Calculated properties

PbZnSe2 in Pmc2_1
functional: HSE
formation energy: -0.63 eV per atom

Ca6TaSO7 in F-43m
functional: HSE
density of states within about 0.4 eV of the Fermi energy: 0.270 states/eV per atom

ordered SnSe0.6Te0.4 in R-3m
functional: r²SCAN
atomic volume: 29.2 Å³/atom

TiNbZn4 in F-43m, -4.5% biaxial strain in the (001) plane
functional: r²SCAN
density: 8.011 g/cm3
average nearest-neighbour interatomic distance: 2.524 Å
shortest Nb–X distance (X in the first shell): 2.826 Å
maximum distance from Nb to its first-shell neighbors: 3.007 Å
strain perpendicular to the (001) plane: 3.546 %